1. Ir4BiSb3Se4 (space group R3): DFT-r2SCAN theoretical band gap 1.1 eV
2. La2In (space group Pnma): HSE12 theoretical band gap 0.0 eV
3. ordered ZnSe0.125Te0.875 (space group Pmm2): mBJ theoretical band gap 2.2 eV
4. Sr5MgIn4 (space group P4/mmm), (1 1 0) slab, d_slab = 11.4 Å: r2SCAN+D4 theoretical band gap 0.0 eV
5. FePd2Ni5 (space group I4/mmm), (1 0 0) slab, d_slab = 9.1 Å: DFT-HSE06 theoretical band gap 0.0 eV
6. Ta7Rh6 (space group R-3m), (10-11) surface, 4.4 Å film: DFT-HSE06 theoretical band gap 0.0 eV
7. KGeNO (space group Pca21), (100) surface, 14.4 Å film: GAM theoretical band gap 2.4 eV
8. PdNi5 (space group P-3m1), (10-10) slab, d_slab = 6.6 Å: DFT-HSE06 theoretical band gap 0.0 eV